Compound	Case	Method	Remark	Result
SiHCl3* → SiHCl2* + Cl* on Co(0001)	-	rev-vdW-DF2	this method missed its lab check; it probably has a faster way to split; the saddle is mainly another motion than the bond's breaking; a reactant or product has no intact minimum; further bonds break past the saddle	Ea from the adsorbed reactant 0.38 eV; transition-state energy relative to the gas-phase reactant -0.03 eV
decomposition of surface-bound cyclo[CH(SiH2)CHCHCHCH] to surface cyclopentadienyl and surface SiH2 on CoSi2(111) terminated by Si	-	rev-vdW-DF2	this method missed its lab check	Ea from the adsorbed reactant 0.28 eV
C2H4* → CH2CH* + H* on Ni(111)	-	RPBE//rev-vdW-DF2	-	Ea from the adsorbed reactant 0.70 eV; transition-state energy relative to the gas-phase reactant 0.46 eV
splitting of Al(C2H5)Cl* into AlCl* and C2H5* on Al-terminated γ-TiAl(110)	-	rev-vdW-DF2	this method missed its lab check	Ea from the adsorbed reactant 0.37 eV
the reaction Ru(cymene)(chd)* → Ru(cyclo[C(C(CH3)2)CHCHC(CH3)CHCH])(chd)* + H* on Ru(10-11)	chd: 1,3-cyclohexadiene, cymene: p-cymene	rev-vdW-DF2	this method missed its lab check	Ea from the adsorbed reactant 0.30 eV; transition-state energy relative to the gas-phase reactant -1.69 eV
reaction Mo((CH3)3CN)2(N(CH3)2)* → Mo((CH3)3CN)(N(CH3)2)* + (CH3)3CN* on Si-terminated tetragonal MoSi2(112)	-	r2SCAN+rVV10//rev-vdW-DF2	the same calculation in rev-vdW-DF2 missed its lab check; a lower path, on which other bonds change too, may exist	Ea from the adsorbed reactant 1.23 eV
cleavage of Al(CH3)3* into Al(CH3)2* and CH3* on the aluminum-terminated (001) face of theta-CuAl2 already bearing 6.8 adsorbed CH3 per square nanometer	1.46 nm² surface supercell	r2SCAN+rVV10//rev-vdW-DF2	the same calculation in rev-vdW-DF2 missed its lab check on clean surfaces' barriers; the surface itself rearranges; the layer rearranges into a higher form than its reference, and a lower one may exist	Ea from the adsorbed reactant 0.83 eV; reverse reaction barrier with respect to separately adsorbed products 0.65 eV; transition-state energy relative to the gas-phase reactant 0.27 eV
*SiH4 → *SiH3 + *H on Rh(111) predosed with chlorine to 7.0 atoms nm⁻²	1.01 nm² surface supercell	RPBE//rev-vdW-DF2	an adsorbed state may be short-lived; it may split as it lands	Ea from the adsorbed reactant 0.05 eV